DFT results

| crystal | space group | system | method | remark | electron affinity [eV] | experiment |
|---|---|---|---|---|---|---|
| 2H-tin disulfide | - | two-dimensional crystal, 3 ML | r2SCAN+D3(BJ) | - | 5.2 | SnS2 (P-3m1): electron affinity 4.2 eV |
| 1T-SnSe2 | P-3m1 | sheet, 2 layers | LDA | - | 5.6 | SnSe2 (P-3m1): electron affinity 5.18 eV (n-type) |
| SrNaAs (10-10) | P-62m | 13.5-Å-thick slab | WC | - | 1.5 | - |
| Pb5Se4Te (100) | C2/m | 12.6-Å-thick slab | r2SCAN | - | 3.8 | - |
| TaRhO4 (110) | I4_1md | 4.7-Å-thick slab | BLYP | - | 6.1 | - |
| zirconium dioxide (100) | P4_2/nmc | 10.8-Å-thick slab | RPBE | - | 2.1 | ZrO2 (phase not stated): electron affinity 2.5 eV |
| aluminum arsenide (110) | - | 10.1-Å-thick slab | PBEsol+D3 | - | 4.6 | AlAs (F-43m): electron affinity 3.5 eV (approximate value) |
| CdHgSSe | P3m1 | (11-20) surface, 6.5 Å film | vdW-DF-cx | - | 4.2 | - |
| Ga2AlB3N6 (010) | Cm | 4.3-Å-thick slab | r2SCAN | - | 4.0 | - |
| Ge2Si (11-20) | P3m1 | 4.0-Å-thick slab passivated with hydrogen | PBE | - | 2.8 | - |
| LiPN2 (110) | I-42d | 6.4-Å-thick slab | HSE06@PBE | - | 2.4 | - |
| CaCl2-type calcium bromide (001) | Pnnm | 6.5-Å-thick slab | optB86b-vdW | - | 2.4 | - |
| brucite-type H2CdO2 | - | two-dimensional crystal, number of layers: 1 | HSE06@PBE | - | 1.9 | - |
| 2H β-gallium selenide | - | two-dimensional crystal, 3 ML | MS2 | - | 3.8 | GaSe (phase not stated): electron affinity 3.35 eV |
| Zn3Mg4O7 (100) | C2/m | 9.5-Å-thick slab | PBE | - | 2.9 | - |
| Ga2SeS | P6_3mc | two-dimensional crystal, 2 ML | PBE+D3(BJ) | doubtful | 4.3 | - |
| AlSc3N4 (010) | P2_1/m | 4.6-Å-thick slab | SCAN | - | 2.2 | - |
| LiO4I | I4_1/a | two-dimensional crystal, number of layers: 1 | PBEsol+D3(BJ) | - | 5.7 | - |
| wurtzite indium antimonide (10-10) | - | 4.0-Å-thick slab | r2SCAN | - | 3.6 | InSb (cubic, F-43m): electron affinity 4.59 eV |
| GaIn5Se6 | Cm | two-dimensional crystal, number of layers: 1 | HSE06@PBE | doubtful | 4.1 | - |
| orthorhombic tridymite (silica) | C222_1 | (110) surface, 13.2-Å-thick slab | PBE | - | 4.9 | SiO2 (amorphous): electron affinity 0.9 eV (298 K) |
| GaAlScN3 (010) | C2/c | 9.3-Å-thick slab | PBE | - | 2.7 | - |
| Zn3SSe2 (10-10) | P6_3mc | 3.4-Å-thick slab | RPBE | - | 3.2 | - |
| gallium(II) sulfide | - | neutral vacant S site (VS) in a sheet, 36-atom host supercell | PBE | - | 4.8 | - |